Within mTASK, a neutral C interstitial in TiV4Cr [C2/m] (24-atom cell) is found to have a density of states within about 0.4 eV of the Fermi level of 1.170 states/eV per atom.

Within r2SCAN meta-GGA, monoclinic InSc3O6 [Cm, No. 8] is found to have a calculated widest gap near the Fermi level of 4.160 eV and a calculated gap between filled and empty levels of 4.160 eV.

Within PET-OMat-S (machine-learned potential), tetragonal Sc3AuAl2 [P4/mmm, No. 123] is found to have a lowest optical phonon at the zone centre (negative if imaginary) of 73.81 cm⁻¹.

Pd12AlCd3 [Im-3m] was studied in r2SCAN meta-GGA, where its density equals 10.91 g/cm³, its mean distance to the nearest neighbour equals 2.768 Å, its lattice constant a equals 7.935 Å, its mean distance from Cd to its 12 nearest neighbours equals 2.821 Å and its mean distance from Al to its 12 nearest neighbours equals 2.759 Å.

Within r2SCAN meta-GGA, a Fe-on-Sn substitution in chalcopyrite ZnSnSb2 (1 in 8) is found to have a substitution energy of 1.51 eV.

A neutral C monovacancy (site 5 of 5) in trigonal NbSi4C5 [P3m1, No. 156] (70-atom cell) was studied in DFT (PBEsol), where its density of states within about 0.4 eV of the Fermi level equals 0.278 states/eV per atom.

Within DFT (PBEsol), the (11-20) rhombohedral Ba2AuP surface [R3m, No. 160] (4.6 Å film) is found to have an electron affinity of 1.94 eV.

A neutral Te self-interstitial in tetragonal La2BiSbTe2 [P-4m2, No. 115] (24-atom cell) was studied in r²SCAN0, where its calculated widest gap near the Fermi level equals 0.441 eV and its calculated gap between filled and empty levels equals 0.441 eV.

Within r2SCAN meta-GGA, a neutral C monovacancy (site 8 of 8) in monoclinic Ta3Si5C8 [Pm, No. 6] (32-atom cell) is found to have a density of states within about 0.4 eV of the Fermi level of 0.339 states/eV per atom.

the (100) tetragonal Cs2CuMnCl6 surface [I4/mmm, No. 139] (3.6 Å film) was studied in HSE06 hybrid DFT, where its calculated band gap equals 2.35 eV.

Within r²SCAN+D3(BJ), orthorhombic OsO2BrCl [Fmm2, No. 42] (remark: doubtful: the average over energy may be far from the value at the Fermi level itself, and can even change the other way) is found to have a density of states within about 0.4 eV of the Fermi level of 0.657 states/eV per atom.

the (100) tetragonal SrRhGe3 surface [I4mm, No. 107] (6.6 Å film) was studied in DFT (PBEsol), where its density of states within about 0.2 eV of the Fermi level equals 0.500 states/eV per atom.

Within r2SCAN meta-GGA, a neutral Ti monovacancy (next to 6 N) in tetragonal Ti3CN2 [P4/nmm, No. 129] (48-atom cell, from the pure elements) is found to have a formation energy of 3.55 eV.

Within r²SCAN+D3(BJ), monoclinic Sb2STe2 [P2/m, No. 10] (remark: doubtful: the gap is so narrow that the bands may be inverted) is found to have a mean electron effective mass of 0.19 electron masses.

Within r2SCAN meta-GGA, a Cd-on-Sn substitution in tetragonal Pd2AuSn [P4/mmm, No. 123] (1 in 8) is found to have a density of states within about 0.4 eV of the Fermi level of 0.418 states/eV per atom.

Neutral N at an interstitial site in trigonal CaPdIn [P31m, No. 157] (27-atom cell) was studied in WC, where its density of states within about 0.4 eV of the Fermi level equals 0.452 states/eV per atom.

Within r²SCAN+rVV10, HfTiMo2N4 [C2/m] is found to have a density of states within about 0.2 eV of the Fermi level of 0.405 states/eV per atom.

Within r²SCAN+SOC, Pt substituting for Cu in AgCu2O4 [C2/c] (1 in 8) (remark: doubtful: it includes the strain energy of another functional's geometry) is found to have a substitution energy of -0.06 eV.

Pb8Bi4IBr3 [R-3m] was studied in r2SCAN meta-GGA, where its calculated band gap equals 0.00 eV.

Within DFT (PBEsol), AgBi2F8 [C2/m] (remark: doubtful: the average over energy may be far from the value at the Fermi level itself, and can even change the other way) is found to have a density of states within about 0.4 eV of the Fermi level of 0.323 states/eV per atom.

Cl substituting for Se (site 7 of 7) in Sn3PtSSe7 [P1] (1 in 14) was studied in DFT-LDA (remark: doubtful: it includes the strain energy of another functional's geometry), where its substitution energy equals -0.96 eV.

A neutral Ir monovacancy in trigonal NaIrS2 [P-3m1, No. 164] (36-atom cell) was studied in r2SCAN meta-GGA, where its mean outward shift of the defect site's first shell of neighbours equals 0.219 Å and its largest shift of a host atom equals 0.271 Å.

monoclinic BaIrCu [C2/m, No. 12] was studied in BEEF-vdW, where its density of states within about 0.4 eV of the Fermi level equals 0.494 states/eV per atom.

monoclinic Hf4S7Se [Cm, No. 8] was studied in MACE-MPA-0+D3(BJ) (machine-learned potential) (remark: without LO-TO splitting), where its highest zone-center phonon frequency equals 330 cm⁻¹.